First-principles data

Task: estimate the optB88-vdW//rev-vdW-DF2 result for *MoO2F2 → *MoOF2 + *O over Mo(321) (remark: this method puts whole depositions too far uphill).
Answer: reaction energy with each species adsorbed separately -0.31 eV

Task: estimate the RPBE//r²SCAN+rVV10 result for the etch step (*Si)GeH2(OH) → *SiH + GeH(OH)(g) (GeH(OH) leaving) on Si(111) with a monolayer of H (one on each outermost Si atom) (simulation cell of 1.15 nm²) (remark: r2SCAN+rVV10 missed its lab check on desorption).
Answer: reaction energy ΔE with the products at infinite separation 0.78 eV and desorption energy of the gas-phase product -0.19 eV